Computed values

SCAN0 predicts that NaGdO2 (R-3m) has a net spin moment of 1.8 μB/atom. HLE17 predicts that Ni4SnSiO8 (F-43m) (spins up-up-down-down) has a net spin moment of 0.0 μB/atom. GGA-PBEsol predicts that Gd3NbO7 (C2221) (at 5 GPa) has a net spin moment of 1.9 μB/atom. r²SCAN gives CoPt5 (Amm2) a net spin moment of 0.6 μB/atom. HISS predicts that Gd3SbO3 (C2/m) (at 20 GPa) (remark: not the ground state) has a net spin moment of 3.0 μB/atom. GGA-PBEsol gives CrFe2Ni9 (P4/mmm) a net spin moment of 1.0 μB/atom. r²SCAN gives Cr6FePd5 (Immm) a net spin moment of 1.5 μB/atom. r²SCAN predicts that GdPt3Ge (P4mm) (on the lattice of ScPt3Ge) has a net spin moment of 1.4 μB/atom.